Simulation summary

Compound	Symmetry	Case	Method	Remark	Result	experiment
Zn<sub>3</sub>Cd<sub>2</sub>MgO<sub>6</sub>	Cm	O<sub>i</sub>[0] defect, 36-atom cell	DFT (r2SCAN)	-	largest shift of a host atom 0.810 Å	-
Sn<sub>2</sub>Au<sub>7</sub>Cs<sub>4</sub>	R-3m	-	DFT-PBEsol	-	density of states within about 0.4 eV of the Fermi level 0.263 states/eV per atom	-
YBi3Cl12	Im-3m	-	PET-MAD-S 1.6 (machine-learned potential)	-	volume 38.8 Å³ per atom	-
Ga<sub>3</sub>AsSb<sub>2</sub>	P3m1	Mg<sub>Ga</sub> defect (next to 1 As and 3 Sb), 1 in 12	revPBE	-	density of states within about 0.4 eV of the Fermi level 0.136 states/eV per atom	-
HgMnO3	Pm-3m	neutral Mn vacancy, 40-atom cell	PBE+U	doubtful	density of states within about 0.4 eV of the Fermi level 0.604 states/eV per atom; spin polarisation near the Fermi level 76.57 %	-
Al<sub>3</sub>Ga<sub>2</sub>As<sub>5</sub>	Cm	(11-20) surface, 8.0 Å film	DFT (LDA)	-	ionization potential 5.31 eV	-
CaBa<sub>3</sub>F<sub>4</sub>Cl<sub>4</sub>	I4mm	-	WC	-	mean electron effective mass 0.62 electron masses	-
SnAu<sub>5</sub>	R32	V<sub>Au</sub>[0] defect (next to 10 Au and 2 Sn), 24-atom cell, Sn-rich	PET-OMat-S (machine-learned potential)	-	formation energy 0.16 eV	-
AlGaN<sub>2</sub>	P3m1	(11-20) surface, 6.3 Å film	DFT-PBE	-	ionization potential 5.83 eV	-
rock-salt RbF	Fm-3m	(001) surface, 8.4 Å film	WC	-	theoretical smallest direct gap 4.989 eV	bulk RbF (NaCl structure, Fm-3m): band gap 10.3 eV
Ru	Fm-3m	(111) surface, 17.6 Å film	DFT (r2SCAN)	doubtful: it includes the strain energy of another functional's geometry	surface energy 2.49 J/m²	-
NbZrF<sub>6</sub>	Fm-3m	Zr<sub>Nb</sub>[0] defect, 32-atom cell	DFT (LDA)	-	density of states within about 0.4 eV of the Fermi level 0.736 states/eV per atom	-
BiSbSeTe2	C2/m	sheet, 1 layer	PET-OMat-S+D3(BJ) (machine-learned potential)	-	formation energy -0.18 eV per atom	-
TiZrHfGeO<sub>8</sub>	Pmmm	-	DFT-PBE	-	density 6.193 g/cm³; mean distance to the nearest neighbour 1.984 Å; lattice constant a 3.103 Å; lattice constant b 6.642 Å; lattice constant c 6.743 Å; mean distance from Hf to its 6 nearest neighbours 2.079 Å	-
BaSrTi2O6	R3m	neutral Ti vacancy (site 1 of 2), 30-atom cell, from the pure elements	optB88-vdW	doubtful: it includes the strain energy of another functional's geometry	formation energy 14.85 eV	-
HfTe<sub>2</sub>	P-3m1	2D form, 3 layers	rev-vdW-DF2	-	work function 4.95 eV	-
GeSi<sub>7</sub>	Amm2	Li<sub>i</sub>[0] defect, 32-atom cell, Si-rich	DFT-PBE	doubtful: it includes the strain energy of another functional's geometry	formation energy 0.29 eV	-
Al<sub>2</sub>Ga<sub>2</sub>InAs<sub>5</sub>	Cm	-	PET-OMAD-S (machine-learned potential)	-	volume 23.8 Å³ per atom	-
4H-SnS<sub>2</sub>	P6<sub>3</sub>mc	2D form, 1 layer	PBE+D3(BJ)	-	ionization potential 6.76 eV	SnS2 (P-3m1): ionisation energy 6.44 eV (single crystal, 300 K, slight surface contamination, possible band bending, XPS)
Cd2SSe	P3m1	-	HSE06@PBE	-	theoretical widest gap near the Fermi level 1.561 eV; theoretical gap between filled and empty levels 1.561 eV	-
gamma′-Co<sub>3</sub>Ta	-	(111) surface, 6.2 Å film	DFT-PBEsol	-	mean distance to the nearest neighbour 2.487 Å; distance between the film's outermost nuclei 4.056 Å; shortest distance between two atoms 2.484 Å	-
Si<sub>2</sub>GeSn	R3m	(11-20) surface, 10.3 Å film, hydrogen-capped	hybrid DFT (HSE06)	-	theoretical smallest direct gap 1.642 eV	-
W2Mo3	C2/m	(100) surface, 12.8 Å film	DFT-PBE	-	work function 4.09 eV	-
Ag	-	(111) surface, 4.8 Å film	SCAN	doubtful: it includes the strain energy of another functional's geometry	surface energy 0.96 J/m²	Ag (Fm-3m): mean surface energy 1.13 J/m²
K2TaBiO6	Fm-3m	-	SevenNet-l3i5 (machine-learned potential)	-	elastic Debye temperature 491.8 K	-
Al<sub>2</sub>PbO<sub>4</sub>	Ama2	Ga<sub>Al</sub> defect, 1 in 12	SevenNet-0 (machine-learned potential)	-	substitution energy 2.95 eV	-
MoWSe<sub>2</sub>Te<sub>2</sub>	Pm	2D form, 1 layer	DFT (LDA)	-	ionization potential 5.17 eV	-
Ga<sub>2</sub>O<sub>3</sub>	-	slab cut parallel to the (100) plane, about 12 Å thick	DFT-PBEsol	-	lattice constant a 3.049 Å; lattice constant b 5.813 Å; mean distance to the nearest neighbour 1.867 Å; height between the outermost atoms 10.06 Å	-
Mo<sub>3</sub>WSe<sub>2</sub>Te<sub>6</sub>	P3m1	V<sub>Mo</sub>[0] defect (site 1 of 3), 36-atom cell, from the pure elements	rev-vdW-DF2	doubtful: it includes the strain energy of another functional's geometry	formation energy 3.66 eV	-
PtGe<sub>2</sub>	Pnnm	(100) surface, 8.7 Å film	CHGNet 0.3.0 (machine-learned potential)	-	surface energy 0.81 J/m²	-
AuPt	P4/mmm	-	CHGNet 0.3.0 (machine-learned potential)	-	bulk modulus 207 GPa	-
WMoS2Te2	Pm	-	PBE+D3(BJ)	-	volume 21.3 Å³ per atom	-